YNi4Sb2 (space group P42/mnm) / HSEsol / density of electronic states g(E) within roughly 0.4 eV on either side of the Fermi level: 0.495 states/eV per atom
Sc3Cu4Sn2 (space group P31m), neutral scandium vacancy, 27-atom cell / r²SCAN / density of electronic states g(E) within roughly 0.4 eV on either side of the Fermi level: 0.571 states/eV per atom
WAl4 (space group Cm), tungsten-site indium (11-fold site), 1 in 9 / r2SCAN+SOC / density of electronic states g(E) within roughly 0.4 eV on either side of the Fermi level: 0.251 states/eV per atom
InNiSn (space group F-43m), neutral Sn-on-In antisite, 24-atom cell / r²SCAN / density of electronic states g(E) within roughly 0.4 eV on either side of the Fermi level: 0.358 states/eV per atom
Mo3ReS6Te2 (space group Pmm2), neutral tellurium interstitial, 24-atom cell / HSE06+D3(BJ) / density of electronic states g(E) within roughly 0.4 eV on either side of the Fermi level: 0.136 states/eV per atom
Pt2CuAl (space group P4/mmm) / HSE06 / density of electronic states g(E) within roughly 0.4 eV on either side of the Fermi level: 0.176 states/eV per atom
TaNb4Fe (space group C2/m) / r2SCAN+rVV10 / density of electronic states g(E) within roughly 0.4 eV on either side of the Fermi level: 0.963 states/eV per atom / spin polarisation in the vicinity of the Fermi level: -2.21 % / highest spin moment of any atom: 2.060 Bohr magnetons
Zr2Nb2Pd (space group I4/mmm) / HSE06 / density of electronic states g(E) within roughly 0.4 eV on either side of the Fermi level: 0.689 states/eV per atom
Ti2RhSi2 (space group P4/mbm), silicon-site arsenic, 1 in 12 / r²SCAN / density of electronic states g(E) within roughly 0.4 eV on either side of the Fermi level: 0.502 states/eV per atom
RuIr3 (space group P4/mmm), neutral ruthenium vacancy, 32-atom cell / LDA / density of electronic states g(E) within roughly 0.4 eV on either side of the Fermi level: 0.980 states/eV per atom
La2O (space group P4/mmm), neutral oxygen vacancy, 24-atom cell / r2SCAN+rVV10 / density of electronic states g(E) within roughly 0.4 eV on either side of the Fermi level: 0.970 states/eV per atom
RuIrCu2Al8 (space group P422), copper-site silver (next to 8 Al and 2 Ru), 1 in 8 / AM05 / density of electronic states g(E) within roughly 0.4 eV on either side of the Fermi level: 0.444 states/eV per atom
BaTeSe2 (space group P4mm) / r²SCAN / density of electronic states g(E) within roughly 0.4 eV on either side of the Fermi level: 0.235 states/eV per atom
MgZn2-type CaCd2, calcium-site sodium, 1 in 12 / HSE06 / density of electronic states g(E) within roughly 0.4 eV on either side of the Fermi level: 0.381 states/eV per atom
V3Sn (space group P4/mmm) / PBEsol / density of electronic states g(E) within roughly 0.4 eV on either side of the Fermi level: 0.944 states/eV per atom
Pt7Cu (space group Fm-3m) / AM05 / density of electronic states g(E) within roughly 0.4 eV on either side of the Fermi level: 1.206 states/eV per atom
α-FeSi2, iron-site tantalum, 1 in 8 / BEEF-vdW / density of electronic states g(E) within roughly 0.4 eV on either side of the Fermi level: 0.500 states/eV per atom
CoSn2 (space group I4/mcm) / optB86b-vdW / density of electronic states g(E) within roughly 0.4 eV on either side of the Fermi level: 0.558 states/eV per atom
Ti4Mo (space group P-1), neutral titanium vacancy (next to 4 Mo and 10 Ti), 30-atom cell / HSE06 / density of electronic states g(E) within roughly 0.4 eV on either side of the Fermi level: 0.911 states/eV per atom
Zr5Ge3 (space group Fmmm) / r²SCAN / density of electronic states g(E) within roughly 0.4 eV on either side of the Fermi level: 0.857 states/eV per atom
Fe3Co4NiB4 (space group Cmm2), neutral iron-on-cobalt antisite (next to 4 B, 3 Co, 5 Fe and 3 Ni), 36-atom cell / r²SCAN / density of electronic states g(E) within roughly 0.4 eV on either side of the Fermi level: 0.546 states/eV per atom / spin polarisation in the vicinity of the Fermi level: -54.15 % / net magnetic moment of the simulation cell (spin only): 39.32 Bohr magnetons / highest spin moment of any atom: 2.626 Bohr magnetons
VAu6Cu (space group Pmmm), copper-site zinc, 1 in 4 / HSE12 / density of electronic states g(E) within roughly 0.4 eV on either side of the Fermi level: 0.283 states/eV per atom / net magnetic moment of the simulation cell (spin only): 0.000 Bohr magnetons / highest spin moment of any atom: 2.636 Bohr magnetons
VCuGa2 (space group P4/mmm), neutral vanadium-on-copper antisite, 32-atom cell / WC / density of electronic states g(E) within roughly 0.4 eV on either side of the Fermi level: 0.519 states/eV per atom
Ca2Au3InAl4 (space group P-4m2) / r²SCAN / density of electronic states g(E) within roughly 0.4 eV on either side of the Fermi level: 0.386 states/eV per atom
CoNi3GeSi3 (space group Pmm2), nickel-site gold (10-fold site), 1 in 12 / HSE06 / density of electronic states g(E) within roughly 0.4 eV on either side of the Fermi level: 0.129 states/eV per atom
beta-SrSi2 (space group I4_1/amd) / HSE06 / density of electronic states g(E) within roughly 0.4 eV on either side of the Fermi level: 0.248 states/eV per atom
Mg2IrAl3 (space group P6_3/mmc), neutral aluminum-on-magnesium antisite, 36-atom cell / r²SCAN / density of electronic states g(E) within roughly 0.4 eV on either side of the Fermi level: 0.363 states/eV per atom
211 MAX phase Ti2AlC, aluminum-site molybdenum, 1 in 8 / HSE06 / density of electronic states g(E) within roughly 0.4 eV on either side of the Fermi level: 0.408 states/eV per atom
filled skutterudite Co4SnSb12 / r²SCAN / density of electronic states g(E) within roughly 0.4 eV on either side of the Fermi level: 0.317 states/eV per atom
Hf5C4N (space group C2/m), neutral O interstitial, 30-atom cell / BEEF-vdW / density of electronic states g(E) within roughly 0.4 eV on either side of the Fermi level: 0.161 states/eV per atom
WIr2In (space group P4/mmm) / HSE06 / density of electronic states g(E) within roughly 0.4 eV on either side of the Fermi level: 0.372 states/eV per atom
V5GaB2 (space group I4/mcm), neutral boron vacancy, 32-atom cell / HSE06 / density of electronic states g(E) within roughly 0.4 eV on either side of the Fermi level: 0.440 states/eV per atom